Compound, Symmetry, Method, Calculated smallest valence-to-conduction band gap at the same k-point [eV]
C₁₀H₄Br₂N₄S₄, P2₁/c, TASK, 1.646
Sr₃MoS₆, C2/m, HSE06, 0.716